First-principles data

Q: What does r²SCAN+rVV10 give for B1 O4 V1 (I4̄)?
A: The density is 2.62 g/cm³, the energy above competing phases is 39 meV/atom and the cohesive energy is 6.27 eV/atom.

Q: What does r²SCAN+rVV10 give for an Ag2 Sb1 Se3(010) slab (Pnma)?
A: The work function is 4.9 eV.

Q: What does r²SCAN+DMFT at 600 K with a fixed double counting give for Co3 H1 (P6₃/mmc)?
A: The daylight transmittance of a metal's 10 nm film by DMFT is 23 %, the paramagnet's gap in DMFT's optics is 0.0 eV, the weight of the conductivity under 0.5 eV by DMFT, as a share of the bands' is 72 %, the absorption coefficient at 5000 nm by DMFT is 46.4 per μm, the reflectance at 5000 nm by DMFT is 92 % and the solar absorptance of a flat surface by DMFT is 27.9 %.

Task: estimate the HSE06 result for Ac1 Cs1 Nb2 O7 (P4/mmm).
Answer: formation energy -3.0 eV/atom

Task: estimate the r²SCAN+rVV10 result for Bi1 O1 S1 (I4/mmm).
Answer: magnetic moment 0.0 μB/atom

Q: What does r²SCAN with independent particles and HSE06's gap give for chalcopyrite CuAlSe2 (I-42d)?
A: The spread of the onset of absorption between polarisations is 0.16 eV and the electronic permittivity by independent particles is 6.27.
As measured, it has an electronic permittivity of 6.3 (chalcopyrite, from refractive index squared).

Q: What does an index that was given by hand give for Mg4CuIn3 (P4/mmm) (gap: HSE06, wavelength: 365, period: 100, width: 30, height: 150) (remark: with an index that was given by hand)?
A: The wire-grid extinction ratio at 365 nm is 21.6 dB, the wire-grid transmittance at 365 nm is 79 %, the film's refractive index n at 365 nm is 0.55 and the film's extinction coefficient k at 365 nm is 3.21.

Q: What does r2SCAN give for Ca2Sb2O7 (Imma)?
A: The electronic permittivity by r2SCAN is 3.65.

Q: What does r2SCAN give for Sr2ZnIrO6 (I4/m)?
A: The volume is 12 Å³/atom.

Task: estimate the r²SCAN, from the optical spectrum result for YNi3Si2 (C2/m).
Answer: plasma energy of the free electrons 2.87 eV

Q: What does AMSET without the carriers' screening of phonons (r²SCAN's bands fitted to HSE06's, with spin-orbit coupling) give for N3 Ta1 Zn2 (Cmc2₁)?
A: The mobility of electrons at 900 K by AMSET is 7 cm²/(V s), the peak power factor with electrons at 900 K by AMSET is 7.7 μW/(cm K²), the Seebeck coefficient with 10¹⁹ electrons per cm³ at 900 K by AMSET is -426 μV/K, the peak figure of merit with electrons at 900 K for an assumed lattice is 0.41, the mobility of electrons at 900 K by AMSET along the second-best axis is 4 cm²/(V s) and the rate at which polar phonons scatter electrons in the pure crystal at 900 K is 271.9 per ps.

Q: What does r2SCAN give for Al1 Pa1 Pt2 (P6₃/mmc)?
A: The ratio of the second-greatest to the greatest of the three principal plasma energies is 0.82, the share of sunlight that a flat surface absorbs is 50 %, the transmittance of daylight through a film 200 nm thick is 0.00 %, the plasmonic quality −ε1/ε2 at 555 nm is 0.00, the reflectance at 555 nm is 44 % and the contrast of the reflectance between polarisations at 555 nm is 1 points.